Nb5MoN6 in P-6m2, +1.6% biaxial strain in the (0001) plane; DFT (PBEsol); a-axis lattice constant: 2.972 Å; c-axis lattice parameter: 16.94 Å; ρ: 8.259 g/cm^3; nearest-neighbor distance averaged over all atoms: 2.217 Å; shortest bond length from N to its first coordination sphere: 2.194 Å; largest N–ligand distance in the first coordination shell: 2.232 Å
3R-TaS2 in R3m, started as R3m (form 1); optB88-vdW (remark: doubtful: it includes the strain energy of another functional's geometry); ΔH_f: -1.28 eV atom⁻¹; vs expt.: TaS2 (phase not stated): formation enthalpy -354 kJ/mol, or -1.223 eV/atom (298.15 K)